1. h-boron nitride, O_N–Si_B pair, at the measured lattice, charge +1, spin 1/2, about Cs symmetry, nucleus: B with 3 N at 1.42 to 1.47 Å, 2.65 Å from the atom with the most spin, mean of 2 alike: DD-PBE0 on HSE06 geometries ¹¹B Fermi contact term A_iso -1.34 MHz, axial part b of the boron-11 hyperfine tensor (where A∥ = a + 2b) 0.74 MHz, e²qQ/h for ¹¹B 3.71 MHz, N↑ − N↓ in the atom's Voronoi cell 0.006 electrons